Compound & Space group & Functional & Cell volume per atom [A^3/atom] \\
\hline
FePd$_2$Cu & P4/mmm, #123 & r2SCAN meta-GGA & 13.5 \\
KRb5Au2Br4 & C2/m & MACE-MPA-0 (machine-learned potential) & 41.6 \\